Computed values

Rb3SbSe4 (space group No. 217) by r2SCAN+rVV10 → density of states effective mass for electrons 0.76 m_e, conduction band effective density of states Nc at 300 K 1.7e+19 cm⁻³, gap to the next-higher conduction band 1.98 eV, effective mass of a hole (m*h) 2.0 m_e, mh* (DOS) 3.8 m_e, Nv at 300 K 1.8e+20 cm⁻³
Mn3Sc3S8 (space group C2/m) by r2SCAN → density of states effective mass for electrons 2.6 m_e, conduction band effective density of states Nc at 300 K 1.1e+20 cm⁻³, separation between the lowest conduction band and the next one of the same spin 1.11 eV, effective mass of a hole (m*h) 2.7 m_e, mh* (DOS) 3.9 m_e, Nv at 300 K 1.9e+20 cm⁻³
KCuRhF6 (space group No. 74) by r2SCAN → density of states effective mass for electrons 10 m_e, conduction band effective density of states Nc at 300 K 8e+20 cm⁻³, separation between the lowest conduction band and the next one of the same spin 0.54 eV, effective mass of a hole (m*h) 5.4 m_e, mh* (DOS) 5.7 m_e, Nv at 300 K 3.4e+20 cm⁻³
NaLi2LaAs2 (space group No. 164) by r2SCAN → density of states effective mass for electrons 1.4 m_e, conduction band effective density of states Nc at 300 K 4e+19 cm⁻³, gap to the next-higher conduction band 1.21 eV, effective mass of a hole (m*h) 0.52 m_e, mh* (DOS) 0.98 m_e, Nv at 300 K 2.5e+19 cm⁻³
Cs3Ba(PO4)2 (space group No. 12) by r2SCAN → density of states effective mass for electrons 1.6 m_e, conduction band effective density of states Nc at 300 K 5.2e+19 cm⁻³, effective mass of a hole (m*h) 6.6 m_e, mh* (DOS) 7.6 m_e, Nv at 300 K 5.3e+20 cm⁻³, separation of the two highest valence bands in the VBM spin channel 0.08 eV
C30H20Cd3N14S12 (space group No. 2) by r2SCAN+rVV10 → density of states effective mass for electrons 15 m_e, conduction band effective density of states Nc at 300 K 1.5e+21 cm⁻³, gap to the next-higher conduction band 0.01 eV, effective mass of a hole (m*h) 11 m_e, mh* (DOS) 5.9 m_e, Nv at 300 K 3.6e+20 cm⁻³
Cs2Tl3Br5 (space group No. 12) by r2SCAN+rVV10 → density of states effective mass for electrons 1.7 m_e, conduction band effective density of states Nc at 300 K 5.5e+19 cm⁻³, gap to the next-higher conduction band 0.34 eV, effective mass of a hole (m*h) 2.3 m_e, mh* (DOS) 3.7 m_e, Nv at 300 K 1.8e+20 cm⁻³
SiSeS (space group No. 65) by r2SCAN+rVV10 → density of states effective mass for electrons 0.71 m_e, conduction band effective density of states Nc at 300 K 1.5e+19 cm⁻³, gap to the next-higher conduction band 0.57 eV, effective mass of a hole (m*h) 1.3 m_e, mh* (DOS) 5.7 m_e, Nv at 300 K 3.4e+20 cm⁻³
BiMgO(PO4) (space group No. 14) by r2SCAN → density of states effective mass for electrons 1.6 m_e, conduction band effective density of states Nc at 300 K 5e+19 cm⁻³, gap to the next-higher conduction band 0.12 eV, effective mass of a hole (m*h) 3.5 m_e, mh* (DOS) 4.7 m_e, Nv at 300 K 2.5e+20 cm⁻³
Tl2CoGeO6 (space group No. 146) by r2SCAN+U → density of states effective mass for electrons 0.21 m_e, conduction band effective density of states Nc at 300 K 2.3e+18 cm⁻³, separation between the lowest conduction band and the next one of the same spin 2.02 eV, effective mass of a hole (m*h) 2.7 m_e, mh* (DOS) 3.6 m_e, Nv at 300 K 1.7e+20 cm⁻³
K4La3PuO8 (space group No. 166) by r2SCAN → density of states effective mass for electrons 6.9 m_e, conduction band effective density of states Nc at 300 K 4.6e+20 cm⁻³, separation between the lowest conduction band and the next one of the same spin 0.16 eV, ΔE from CBM to opposite-spin CBM 0.29 eV, mh* (DOS) 9.6 m_e, Nv at 300 K 7.5e+20 cm⁻³
Cu4ZrTe4 (space group No. 121) by r2SCAN+rVV10 → density of states effective mass for electrons 1.6 m_e, conduction band effective density of states Nc at 300 K 5.1e+19 cm⁻³, gap to the next-higher conduction band 0.07 eV, effective mass of a hole (m*h) 0.92 m_e, mh* (DOS) 2.0 m_e, Nv at 300 K 7e+19 cm⁻³
C6H15Cl3N3Sc (space group P21/m) by r2SCAN+rVV10 → density of states effective mass for electrons 20 m_e, conduction band effective density of states Nc at 300 K 2.2e+21 cm⁻³, gap to the next-higher conduction band 0.00 eV, effective mass of a hole (m*h) 5.2 m_e, mh* (DOS) 7.3 m_e, Nv at 300 K 4.9e+20 cm⁻³
C4H6EuN3O7 (space group No. 154) by r2SCAN+rVV10 → density of states effective mass for electrons 8.1 m_e, conduction band effective density of states Nc at 300 K 5.7e+20 cm⁻³, separation between the lowest conduction band and the next one of the same spin 0.01 eV, ΔE from CBM to opposite-spin CBM 0.10 eV, effective mass of a hole (m*h) 27 m_e, mh* (DOS) 8.6 m_e
C24H24MnN6O4 (space group No. 2) by r2SCAN+rVV10 → density of states effective mass for electrons 5.2 m_e, conduction band effective density of states Nc at 300 K 3e+20 cm⁻³, separation between the lowest conduction band and the next one of the same spin 0.05 eV, mh* (DOS) 16 m_e, Nv at 300 K 1.6e+21 cm⁻³, separation of the two highest valence bands in the VBM spin channel 0.12 eV
CH3EuO7S (space group P43) by r2SCAN+rVV10 → density of states effective mass for electrons 18 m_e, conduction band effective density of states Nc at 300 K 1.9e+21 cm⁻³, separation between the lowest conduction band and the next one of the same spin 0.00 eV, ΔE from CBM to opposite-spin CBM 3.92 eV, effective mass of a hole (m*h) 33 m_e, mh* (DOS) 16 m_e
NaLi2TcO4 (space group No. 121) by r2SCAN → density of states effective mass for electrons 9.3 m_e, conduction band effective density of states Nc at 300 K 7.1e+20 cm⁻³, separation between the lowest conduction band and the next one of the same spin 0.08 eV, effective mass of a hole (m*h) 7.7 m_e, mh* (DOS) 8.6 m_e, Nv at 300 K 6.3e+20 cm⁻³
tin tungstate (SnWO4) (space group No. 52) by r2SCAN → density of states effective mass for electrons 4.4 m_e, conduction band effective density of states Nc at 300 K 2.3e+20 cm⁻³, gap to the next-higher conduction band 0.00 eV, effective mass of a hole (m*h) 2.8 m_e, mh* (DOS) 5.8 m_e, Nv at 300 K 3.5e+20 cm⁻³
double perovskite La2MgZrO6 by r2SCAN → density of states effective mass for electrons 5.2 m_e, conduction band effective density of states Nc at 300 K 3e+20 cm⁻³, gap to the next-higher conduction band 0.01 eV, effective mass of a hole (m*h) 4.3 m_e, mh* (DOS) 8.5 m_e, Nv at 300 K 6.2e+20 cm⁻³
BaSc2S4 (space group No. 63) by r2SCAN → density of states effective mass for electrons 0.63 m_e, conduction band effective density of states Nc at 300 K 1.3e+19 cm⁻³, gap to the next-higher conduction band 0.17 eV, effective mass of a hole (m*h) 0.95 m_e, mh* (DOS) 0.92 m_e, Nv at 300 K 2.2e+19 cm⁻³
Rb2AgEuF6 (space group No. 2) by r2SCAN → density of states effective mass for electrons 7.8 m_e, conduction band effective density of states Nc at 300 K 5.5e+20 cm⁻³, separation between the lowest conduction band and the next one of the same spin 3.10 eV, ΔE from CBM to opposite-spin CBM 3.22 eV, effective mass of a hole (m*h) 2.5 m_e, mh* (DOS) 4.3 m_e
URuS3 (space group No. 62) by r2SCAN → density of states effective mass for electrons 6.5 m_e, conduction band effective density of states Nc at 300 K 4.2e+20 cm⁻³, separation between the lowest conduction band and the next one of the same spin 0.00 eV, effective mass of a hole (m*h) 3.5 m_e, mh* (DOS) 3.4 m_e, Nv at 300 K 1.6e+20 cm⁻³
K3Mo(PO4)2 (space group P-3m1) by r2SCAN+U → density of states effective mass for electrons 6.7 m_e, conduction band effective density of states Nc at 300 K 4.4e+20 cm⁻³, separation between the lowest conduction band and the next one of the same spin 0.08 eV, effective mass of a hole (m*h) 2.6 m_e, mh* (DOS) 8.1 m_e, Nv at 300 K 5.8e+20 cm⁻³
PdGeSeS2 (space group No. 12) by r2SCAN+rVV10 → density of states effective mass for electrons 0.85 m_e, conduction band effective density of states Nc at 300 K 2e+19 cm⁻³, gap to the next-higher conduction band 0.18 eV, effective mass of a hole (m*h) 1.1 m_e, mh* (DOS) 1.3 m_e, Nv at 300 K 3.9e+19 cm⁻³